Compound, Space group, Functional, Remark, net magnetization [Bohr magnetons per atom]
Hf2GaC, P63/mmc, r2SCAN+rVV10, -, 0.00
Li2AgGa, F-43m, DFT (r2SCAN), -, 0.00
Mg4ZnSe5, #36, hybrid DFT (HSE06), -, 0.00
jervisite (NaScSi2O6), -, hybrid DFT (HSE06), -, 0.00
Mn2Pd4GaSb, #166, DFT (r2SCAN), -, 1.11
MnNiAs, #189, DFT (r2SCAN), -, 0.00
MoOF3, P21/c, DFT (r2SCAN), the magnetic order is undecided, 0.20
germanium disulphide, #186, HSE06+D3, -, 0.00
LuBi2O4Cl, #123, rev-vdW-DF2, -, 0.00
mercury(II) orthoarsenate, #14, DFT (r2SCAN), -, 0.00
Mg4TeSe2S, Pmn21, DFT (r2SCAN), -, 0.00
V2Ru3Si, #164, DFT (r2SCAN), -, 0.00
Ac2Hg2Sn3, #65, DFT (r2SCAN), -, 0.00
Be2GeSiP4, I-4, r2SCAN+rVV10, -, 0.00
WMo3, #72, DFT (r2SCAN), -, 0.00
Sc2WO6, #136, hybrid DFT (HSE06), -, 0.00
TaMo7, #71, DFT (r2SCAN), -, 0.00
HfSnO4, #13, r2SCAN+rVV10, -, 0.00
Sr3MoO6, #148, DFT (r2SCAN), -, 0.00
BiCuS2, Pnma, DFT (r2SCAN), -, 0.00
Zn3Al2O6, #160, DFT (r2SCAN), -, 0.00
SrCu(SO3)2, #15, r2SCAN+U, -, 0.00
TiNbAlC, P63mc, DFT (r2SCAN), -, 0.00
LaCd2, #191, DFT (r2SCAN), the magnetic order is undecided, 0.09
SrAg5, #191, DFT (r2SCAN), -, 0.00
BeAl2S4, #121, hybrid DFT (HSE06), -, 0.00
MgGaF5, #20, r2SCAN0, -, 0.00
Nd2Er3Te6, #12, r2SCAN+rVV10, 4f moments left out, 0.00
Mg3TiNi2, #227, DFT (r2SCAN), -, 0.00
Mg3CdS4, #215, DFT (r2SCAN), -, 0.00
AgCu2SbTe4, I-4, HSEsol, -, 0.00
TaTe4I, P-1, r2SCAN+rVV10, -, 0.00